crystal, symmetry, system, theory, remark, result
amorphous indium zinc oxide (In:Zn = 2:1 in atomic ratio) with interstitial fluorine, -, "at a site where it rests at charge -1 as a fluoride ion, with F bonded to In at 2.10 Å, Zn at 2.22 Å, In at 2.47 Å, Fermi level at the conduction band minimum, against ½F2", r2SCAN, a learned potential made the glass; not checked against measurements; one site in one model; includes a lasting rearrangement of the glass, formation energy at charge -1 -2.88 eV
AlN(101̄0) (initially clean) + 2.2 HF(ads) per nm², -, 0.93 nm² cell, r²SCAN+rVV10, -, valence band maximum of the slab's upper half relative to vacuum -6.64 eV; CBM of the slab's upper half vs. vacuum -2.90 eV
surface reaction Rh(acac)3(ads) → Rh(acac)2(ads) + acac(ads) on Rh(111) at an initial O coverage of 5.1 nm⁻², -, "1.57 nm² cell, acac: acetylacetonate", harmonic transition-state theory on optB88-vdW//rev-vdW-DF2, "the same calculation in rev-vdW-DF2 missed its lab check on clean surfaces' barriers; any barrier to entering the layer is left out; DFT didn't follow the whole path; may be too fast, as any rise to the separated fragments isn't counted", "base-10 logarithm of the reaction probability per incident gas molecule at 300 °C, if not blocked by the layer -2.9"
rutile TiO₂, -, "copper substitutional on titanium (CuTi), charge +2, spin 5/2, about C1 symmetry, nucleus: Cu with 6 O at 1.95 to 1.97 Å, part of the defect and with the most spin", PBEsol on HSE06 geometries, "transition-metal guests' couplings missed their lab check; a lower, rearranged state exists; not a gapped ground state in this method; much of the isotropic part may be the PAW potential's error; the orbital term is left out, and may be large", A_iso(⁶³Cu) -91.1 MHz
antiparallel bilayer HfS₂ halfway between the AbC AcB and AbC BaC stackings, -, "sites lettered from the bottom, anions in capitals", r²SCAN+rVV10, not checked against measurements, relative energy ΔE (reference: AbC AcB stacking) 11.79 meV per unit cell; spacing of the atomic planes bounding the van der Waals gap 3.176 Å
an O vacancy near the interface of amorphous HfO2 on amorphous In2O3, -, "6.5 Å into the amorphous In2O3 from interface 2, total charge +1, reaction: H in the O vacancy → the vacancy + H on a nearby anion", r2SCAN, one path at one site in one model; not checked against measurements, ΔE‡ (forward) 1.11 eV; reverse energy barrier 1.89 eV; reaction energy -0.79 eV
InGaZnO4 (R3m) with Si on 11.1% of the In sites (1.4×10²¹ cm⁻³), -, "crystal with Ga and Zn in separate layers, periodic array of neutral dopants, at the undoped r2SCAN lattice, no spin-orbit coupling", TASK on r²SCAN geometries, not checked against measurements, "carrier group velocity at the Fermi surface divided by that of the pristine host band, corrected for the array's zone folding 0.98; spectral weight of the unfolded band at the Fermi surface 95 %; Si character of the band at the Fermi surface 1.0 %; replaced-atom character of the undoped band at the Fermi surface 2.8 %"
pair of neutral Ge and Hg atoms in vacuum, -, "lowest electronic state found, relative to the separate atoms", scalar-relativistic CCSD(T), not checked against measurements, pair interaction energy at an interatomic distance of 1.5 Å 22.15 eV; pair interaction energy at an interatomic distance of 1.6 Å 14.08 eV; pair interaction energy at an interatomic distance of 1.8 Å 5.430 eV; pair interaction energy at an interatomic distance of 2 Å 1.770 eV; pair interaction energy at an interatomic distance of 2.2 Å 0.258 eV; pair interaction energy at an interatomic distance of 2.4 Å -0.275 eV
"bare RuAl(110) following nitrogen adsorption, 4.0 × 10¹⁴ cm⁻² N added", -, "removal of one surface atom as Ru(g), 1.00 nm² cell", r²SCAN+rVV10, not checked against measurements; an upper bound; r2SCAN+rVV10's magnetism here may be an artefact, "lowest-energy removal cost among the sites examined, any ligands taken off the surface 8.32 eV"
clean (100) surface of MgO, -, "O atom (bonded to H and C, and to Mg of the surface; donating an H bond to O) of intact adsorbed EtOH, coverage 0.71 per nm²", PBEsol ΔSCF on r²SCAN+rVV10 geometries, not checked against measurements, core-level O 1s binding-energy shift (relative to O bonded to H and C in gaseous EtOH) -1.48 eV
gaseous V(NEtMe)3, -, name: tris(ethylmethylamido)vanadium, binary-encounter-Bethe (BEB) theory on Hartree-Fock orbitals with an ωB97M-V threshold, not checked against measurements; its ionization threshold is unsure; Hartree-Fock's electronic state may differ from DFT's, total electron ionization (EI) cross-section maximum 34.4 Å²; electron kinetic energy at the ionisation cross-section peak (E_peak) 77 eV
cubic RuSi, Pm3̄m, "in tension along [111], other stresses relaxed", r2SCAN, this method missed its lab check; in r2SCAN an instability sets in before the peak, ideal strength in tension (first peak of the true stress vs. strain curve) 21.4 GPa; σ_ideal/E 0.103
amorphous In-Ga-Zn oxide (In:Ga:Zn = 1:3:2), -, "O atom (neighbours Ga at 1.86 Å (which has 3 O), Ga at 1.92 Å (4 O), In at 2.19 Å (5 O); H at 2.24 Å; 1.88 Å from the defect) at an O vacancy holding one H (charge 0; as H on metal; the missing O was bonded to 3 Ga; nearest metals Ga at 1.9 Å, Ga at 1.9 Å, Ga at 2.5 Å, Ga at 3.3 Å and Ga at 3.3 Å)", r2SCAN, a learned potential made the glass; this form is never the stable one in HSE06, s-projected atomic spin population (PAW sphere) 0.008 electrons; atomic p spin population (PAW sphere) 0.057 electrons
adsorbate-free W (110) facet, -, "intact adsorbed acetic acid, coverage 0.88 per nm²", r²SCAN on r²SCAN+rVV10 geometries, "at best metastable, as a reacted form is lower", work function with the adsorbate present 4.26 eV
CHCHO* dissociation into HCO* and CH* on Cu(111), -, -, harmonic transition-state theory on optB88-vdW//rev-vdW-DF2, the same calculation in rev-vdW-DF2 missed its lab check on barriers, "200 °C forward rate constant, log10(k/s⁻¹) -6.6; 300 °C forward rate constant, log10(k/s⁻¹) -3.2; 400 °C forward rate constant, log10(k/s⁻¹) -0.8; log10 of the reverse rate constant in s⁻¹ at 300 °C, per site at unit coverages 11.2"
"I adsorbed on clean Pt(111), coverage 3.7 nm⁻²", -, "removal of one surface atom as Pt(g), 0.80 nm² cell", r²SCAN+rVV10, not checked against measurements; an upper bound, "lowest-energy removal cost among the sites examined, any ligands taken off the surface 6.79 eV"